First-principles data

GGA-PBEsol run on Ta2Cr(001) (space group I4/mmm), 19.3 Å thick film finished: workfunction = 4.25 eV